DFT results

compound  space group  theory  remark  HfTi2InC–HfV2InC mixing energy (P4/mmm endmembers as reference) [meV/atom]
orthorhombic Hf2TiV3In2C2  Fmmm  SevenNet-0 (machine-learned potential)  doubtful: the cell and its end members may not have kept one structure  -3.814
orthorhombic Hf2Ti3VIn2C2  Fmmm  vdW-DF2  doubtful: the cell and its end members may not have kept one structure  0.011